With r2SCAN, from the optical spectrum, we obtain for ScAg3In2 [P6_3/mmc, #194] a plasma frequency of the conduction electrons of 4.73 eV.

With r2SCAN, from the optical spectrum, we obtain for beta-uranium disilicide a plasma frequency of the conduction electrons of 3.87 eV.

With r2SCAN, from the optical spectrum, we obtain for NaSc3O3N [Pm-3m] a plasma frequency of the conduction electrons of 4.31 eV.

Calculations on LuMgHf2N4 [I-4m2] with r2SCAN, from the optical spectrum yield a plasma frequency of the conduction electrons of 4.85 eV.

Calculations on AlTi2O4 [Fd-3m, #227] (wavelength: 633, thickness: 10) with PBEsol, from the optical spectrum yield a plasma frequency of the conduction electrons of 3.34 eV.

With r2SCAN, from the optical spectrum, we obtain for La2Ag2NiO4 [P4/mmm] a plasma frequency of the conduction electrons of 3.21 eV.

With r2SCAN, from the optical spectrum, we obtain for Nb3N4 [Pm-3m] a plasma frequency of the conduction electrons of 7.07 eV.

With r2SCAN, from the optical spectrum, we obtain for CaNd6Sc7Te14 [R-3] (wavelength: 633, thickness: 10) a plasma frequency of the conduction electrons of 2.35 eV.

With PBEsol, from the optical spectrum, we obtain for LiPd2Al4 [R-3m, #166] (wavelength: 800, thickness: 10) a plasma frequency of the conduction electrons of 7.60 eV.

Calculations on Y8ZnHf7N16 [R-3m] with r2SCAN, from the optical spectrum yield a plasma frequency of the conduction electrons of 4.70 eV.

With r2SCAN+rVV10, from the optical spectrum, we obtain for K2HfTe2Cl [P6_3/mmc, #194] a plasma frequency of the conduction electrons of 2.70 eV.

With r2SCAN, from the optical spectrum, we obtain for Ca2P [R-3m, #166] a plasma frequency of the conduction electrons of 2.07 eV.

With PBEsol, from the optical spectrum, we obtain for Na6Zn5Mo11N22 [P3m1, #156] (wavelength: 633, thickness: 10) a plasma frequency of the conduction electrons of 2.85 eV.

Calculations on Li2CdAl [F-43m] with r2SCAN, from the optical spectrum yield a plasma frequency of the conduction electrons of 6.89 eV.

Calculations on FeSi2 [P4/mmm] with r2SCAN, from the optical spectrum yield a plasma frequency of the conduction electrons of 2.76 eV.

With r2SCAN+rVV10, from the optical spectrum, we obtain for Hf3Sn5S12 [R-3m] a plasma frequency of the conduction electrons of 3.13 eV.

With PBEsol, from the optical spectrum, we obtain for Ti2Nb2W3Si4N13 [P3m1, #156] (wavelength: 555, thickness: 200) a plasma frequency of the conduction electrons of 3.55 eV.

With r2SCAN+rVV10, from the optical spectrum, we obtain for Sc3In2Te6 [C2/m, #12] a plasma frequency of the conduction electrons of 2.10 eV.

Calculations on Ti3W4Si4N13 [P-3m1, #164] with r2SCAN, from the optical spectrum yield a plasma frequency of the conduction electrons of 2.68 eV.

With r2SCAN+rVV10, from the optical spectrum, we obtain for Sb2Te [P-3m1, #164] a plasma frequency of the conduction electrons of 4.20 eV.

With r2SCAN, from the optical spectrum, we obtain for Sr4IrIn [C2/c, #15] a plasma frequency of the conduction electrons of 2.10 eV.

With r2SCAN, from the optical spectrum, we obtain for GeTa2SbS4 [P-3m1] a plasma frequency of the conduction electrons of 4.73 eV.

Calculations on Rb2K4O [P-6m2, #187] with r2SCAN, from the optical spectrum yield a plasma frequency of the conduction electrons of 2.02 eV.

Calculations on CuAl5 [Cmcm, #63] with r2SCAN, from the optical spectrum yield a plasma frequency of the conduction electrons of 7.99 eV.